Q: What does r²SCAN give for TaZr2Sc3N6 in C2/m?
A: The electric field gradient (EFG) V_zz at zirconium nuclei is -0.66 ×10²¹ V/m², the η_Q(Zr) is 0.08, the Zr NQCC (absolute value) is 2.81 MHz, the max. NQR freq. (Zr) is 0.841 MHz, the electric field gradient (EFG) V_zz at tantalum nuclei is -3.10 ×10²¹ V/m² and the η_Q(Ta) is 0.36.

Q: What does r²SCAN give for TaZrSb in I4/mmm?
A: The electric field gradient (EFG) V_zz at zirconium nuclei is -7.88 ×10²¹ V/m², the η_Q(Zr) is 0.00, the Zr NQCC (absolute value) is 33.5 MHz, the max. NQR freq. (Zr) is 10.1 MHz, the electric field gradient (EFG) V_zz at tantalum nuclei is -25.5 ×10²¹ V/m² and the η_Q(Ta) is 0.21.

Q: What does r²SCAN give for In2Cu2Pd2TiHf in P-4m2?
A: The electric field gradient (EFG) V_zz at hafnium nuclei is -1.18 ×10²¹ V/m², the η_Q(Hf) is 0.00, the Hf NQCC (absolute value) is 95.8 MHz, the max. NQR freq. (Hf) is 20.5 MHz, the electric field gradient (EFG) V_zz at titanium nuclei is 0.53 ×10²¹ V/m² and the η_Q(Ti) is 0.00.

Q: What does r2SCAN+rVV10 give for PaSc3Rb3S8 in R-3m?
A: The electric field gradient (EFG) V_zz at rubidium nuclei is -7.21 ×10²¹ V/m², the η_Q(Rb) is 0.62, the Rb NQCC (absolute value) is 23.3 MHz, the max. NQR freq. (Rb) is 12.3 MHz, the electric field gradient (EFG) V_zz at scandium nuclei is 0.54 ×10²¹ V/m² and the η_Q(Sc) is 0.66.

Q: What does r²SCAN give for LaGe3N5 in P212121?
A: The electric field gradient (EFG) V_zz at lanthanum nuclei is 16.4 ×10²¹ V/m², the η_Q(La) is 0.99, the La NQCC (absolute value) is 81.7 MHz and the max. NQR freq. (La) is 15.7 MHz.

Task: estimate the r²SCAN result for NbCs3F8 in P63mc.
Answer: electric field gradient (EFG) V_zz at cesium nuclei -5.07 ×10²¹ V/m², η_Q(Cs) 0.14, Cs NQCC (absolute value) 0.420 MHz, max. NQR freq. (Cs) 0.090 MHz, electric field gradient (EFG) V_zz at niobium nuclei -4.93 ×10²¹ V/m² and η_Q(Nb) 0.00

Task: estimate the r²SCAN result for InZnCu2Se4 in I-42m.
Answer: electric field gradient (EFG) V_zz at selenium nuclei 10.5 ×10²¹ V/m² and η_Q(Se) 0.42

Task: estimate the r2SCAN+rVV10 result for PaOCl in R-3m.
Answer: electric field gradient (EFG) V_zz at oxygen nuclei 1.74 ×10²¹ V/m², η_Q(O) 0.03, O NQCC (absolute value) 1.08 MHz, max. NQR freq. (O) 0.323 MHz, electric field gradient (EFG) V_zz at chlorine nuclei 0.37 ×10²¹ V/m² and η_Q(Cl) 0.43